crystal & case & functional & remark & result \\
\hline
W diffusion along the coincidence interface of Ru(0001) with Ti-terminated TiN(111) & matched at 16:13 surface cells, rotated by 13.9°, TiN strained by 0.3% and 0.3% & PBEsol & the same calculation in r2SCAN missed its lab check; an idealized interface & energy of substitutional W above the most favourable W configuration there 0.00 eV; E(W_Ru + V_Ru pair) − E(most stable W state there) 1.82 eV \\
W diffusing along the (10-13)[1-210] STGB of hcp Ru & - & r2SCAN & this method missed its lab check & energy of substitutional W above the most favourable W configuration there 0.00 eV; E(W_Ru + V_Ru pair) − E(most stable W state there) 1.99 eV \\
migration of W atoms through the bulk rhodium lattice & - & r2SCAN & this method missed its lab check & energy of substitutional W above the most favourable W configuration there 0.00 eV; E(W_Rh + V_Rh pair) − E(most stable W state there) 1.73 eV \\
W grain-boundary diffusion in the Σ = 11 (113)[1-10] symmetric tilt GB of FCC Ir & - & PBEsol & the same calculation in r2SCAN missed its lab check & energy of substitutional W above the most favourable W configuration there 0.00 eV; E(W_Ir + V_Ir pair) − E(most stable W state there) 1.68 eV \\